Simulation summary

4H-SiC (P63mc), Si-site Hg, 4H polytype, charge +1, spin 3/2, on the hexagonal site of Si, about C3v symmetry
functional: HSE06
remark: such values missed their lab check; not corrected for spin contamination; values under 150 MHz may be the supercell's
axial ZFS DSS from the spin-spin interaction alone: 82 MHz
spin-spin ZFS parameter abs(ESS): 0.00 MHz